Formula & Symmetry & Case & Theory & Result \\
\hline
intermetallic Ti$_3$Mo$_5$ & C2/m, no. 12 & (010) surface plane, 9.0 Å film & HSE06 & work function Φ 4.7 eV \\
CaLaY2C8 & Imma & - & PET-OMAD-S (machine-learned potential) & v$_t$ (polycrystal) 2.953 km s⁻¹; Debye characteristic temperature from elastic data 403.1 K \\